[r2SCAN meta-GGA] WCr4 (I4/m), (110) surface, 13.7 Å film (remark: doubtful): shortest distance between two atoms = 2.208 Å
[r2SCAN meta-GGA] SnCuBa (#12): shortest distance between two atoms = 2.564 Å
[HSE06 hybrid DFT] Al4PAsSb2 (#8): shortest distance between two atoms = 2.387 Å
[r2SCAN meta-GGA] LaSbP2(010) surface (#8), film thickness 4.0 Å (remark: doubtful: the cells may differ in a second way, such as a distortion that only some of them made, so their differences needn't come from the stated change): shortest distance between two atoms = 2.449 Å
[HSE06 hybrid DFT] Zn3Mg2SSe4 (#8): shortest distance between two atoms = 2.365 Å
[HSE06 hybrid DFT] ZnHgBe2Se4 (#8): shortest distance between two atoms = 2.190 Å
[r2SCAN meta-GGA] AuRuLa4 (#15): shortest distance between two atoms = 2.807 Å
[HSE06 hybrid DFT] Pb4S3Se (#11): shortest distance between two atoms = 2.957 Å